Computed values

Ba2Se5SnZn (space group Cmc21, No. 36) by r2SCAN+rVV10 => mean Bader charge (Ba) 1.45 e, mean Bader charge (Zn) 0.78 e, mean Bader charge (Sn) 1.36 e, mean Bader charge (Se) -1.01 e